DD-PBE0 on HSE06 geometries predicts that a C_O center in alpha-alumina (defect charge +1, electron spin 1/2, point symmetry ~C1) (remark: this charge is never the stable one) has a spin population summed over all Al atoms of 0.10 electrons, a spin population summed over all C atoms of 0.69 electrons and a spin population summed over all O atoms of 0.20 electrons.